When MgHfPd2 (Fm-3m) (+3% isotropic strain within the (111) plane) is calculated with PBEsol, the lowest optical phonon at the zone centre (negative if imaginary) is 80.28 cm⁻¹.
When rock salt TiC (uniaxial [001] strain of +0.75%) is calculated with r2SCAN, the lowest optical phonon at the zone centre (negative if imaginary) is 490.3 cm⁻¹, the resistivity from phonons at 300 K (in the basal plane) is 11.91 μΩ cm, the resistivity from phonons at 300 K (along c) is 12.43 μΩ cm, the electron-phonon coupling constant λ is 0.210 and the electrons' mean free path at 300 K is 22.23 nm. As measured, unstrained TiC (Fm-3m) has a resistivity of 52 μΩ cm. As measured, unstrained TiC (cubic, Fm-3m) has a resistivity of 52.5 μΩ cm.